Computed values

- body-centered tetragonal In (101) deposited on orthorhombic RbO (011): r²SCAN+rVV10 shortest distance across 3.74 Å, interface dipole 2.20 eV
- orthorhombic AuSn4 (001) deposited on hexagonal BN (0001): r²SCAN+rVV10 shortest distance across 3.57 Å, interface dipole 0.387 eV